At the PBEsol ΔSCF on r2SCAN+rVV10 geometries level, a surface Hf atom (bonded to 4 F and O, and to O and C of the adsorbate; 0.2 Å below the adsorbate-free surface's top heavy atom) beside intact adsorbed AlMe2(OiPr) on fluorinated (-111) surface of monoclinic HfO2 with 18.3 F atoms per nm² (surface coverage 0.76 nm⁻²) (remark: its lab check passed, but had no case like this; the surface is metastable, as it has a lower form; a bond of the surface opens; less sure, as electrons probably drifted into a level that the hole pulls down; less sure for a transition metal in a compound) shows a Hf 4f7/2 core-level shift with respect to the substrate line of 1.15 eV.